Computed values

We ran r2SCAN+rVV10 on a free-standing (001) slab of polar orthorhombic (Pca21) Hf0.5Zr0.5O2 with 6 cation layers (polar axis c, Hf and Zr in alternate planes, with 1 × (O replaced by N on the positive face and H⁺ added on the negative face) per 26 Å² cell) (remark: not checked against measurements) and found that its in-plane surface stress τ in the direction of the 5.04 Å cell vector (positive in tension) is -0.45 N/m, its surface stress f⊥ (perpendicular to the 5.04 Å cell edge, positive for tension) is -1.69 N/m and its unsigned shear surface stress along the cell's 5.04 Å side is 0.59 N/m.

When an unsupported 2-cation-layer HfO2 (001) slab cleaved from the tetragonal P42/nmc phase (planes indexed using lattice constants 3.6, 3.6, 5.2 Å, after adsorption of 2 H2O on each face of the 25 Å² cell) is calculated with r2SCAN+rVV10 (remark: not checked against measurements; it may have no barrier to the lower form; only metastable), the in-plane surface stress τ in the direction of the 5.04 Å cell vector (positive in tension) is -2.07 N/m, the surface stress f⊥ (perpendicular to the 5.04 Å cell edge, positive for tension) is -0.73 N/m and the unsigned shear surface stress along the cell's 5.04 Å side is 0.94 N/m.